| crystal | case | theory | remark | Al 2p BE (vs. EF, calibrated to one measured line) [eV] |
|---|---|---|---|---|
| monoclinic HfO2(010) sandwiched between TiN(001) electrodes with an excess of 7.5 O atoms/nm² | added Al atom (bonded to 1 O at 1.83 Å and 4 N at 2.06 to 2.17 Å; in the electrode's outer plane) at Al on Ti's site (in the electrode's outer plane) in a stack | r2SCAN ΔSCF | atoms' shifts narrowly missed their lab check; one small model of the interface; the oxide's binding energies are probably too high | 74.52 |